DFT results

compound  space group  system  functional  remark  result
silver cadmium aluminum oxide AgCd2AlO4  I-42m  (1 0 0) slab, 5.1 Å thick film  hybrid DFT (HSE06)  -  electron affinity 4.96 eV
Ti5VGa6  Immm  -  BLYP  -  N(E) within ~0.4 eV of EF 0.683 states/eV per atom
Hf2ZrNi intermetallic  Pnma  -  DFT-PBEsol  -  theoretical electronic band gap 0.00 eV
Be13AsTe12  P1  far pair  DFT (LDA)  -  theoretical widest gap in the density of states around EF 2.405 eV; theoretical HOMO-LUMO gap 0.000 eV
hafnium nickel silicide Hf2Ni12Si7  P-3  Ga incorporated on the Si sublattice (6-fold site), 1 of 14 replaced  DFT (r2SCAN)  doubtful: the average over energy may be far from the value at the Fermi level itself, and can even change the other way  N(E) within ~0.4 eV of EF 0.465 states/eV per atom
titanium silicide TiSi  Cmmm  neutral Si vacancy defect, 32-site supercell  WC  -  N(E) within ~0.4 eV of EF 0.672 states/eV per atom
potassium calcium bismuth iodide KCaBiI6  P312  (11-20) slab, 15.8 Å thick film  DFT-PBEsol  -  ionization energy 6.24 eV
hafnium zirconium titanium sulfide Hf2ZrTiS8  P3m1  neutral S vacancy defect (site 6 of 8), 36-site supercell  r²SCAN+D3(BJ)-ATM  doubtful  theoretical widest gap in the density of states around EF 0.830 eV
Pd10AgAu intermetallic  P4/mmm  -  r²SCAN+SOC  doubtful: it includes the strain energy of another functional's geometry  alloy formation enthalpy from the P4/mmm parent compounds Pd5Au and Pd5Ag -4.560 meV/atom
CdGa2GeO6  C2/c  (001) surface, 5.2 Å film  hybrid DFT (HSE06)  doubtful: it includes the strain energy of another functional's geometry  specific surface energy 0.87 J/m^2
barium scandium silicide BaScSi  P4/nmm  (1 0 0) slab, 9.5 Å thick film  DFT (r2SCAN)  -  avg. NN distance rNN 2.946 angstrom; extent of the slab's atomic coordinates along the surface normal 7.916 angstrom; minimum interatomic distance 2.681 angstrom
calcium copper sulfide CaCu2S2  P-3m1  (11-20) slab, 7.7 Å thick film  DFT (r2SCAN)  -  electron affinity 2.42 eV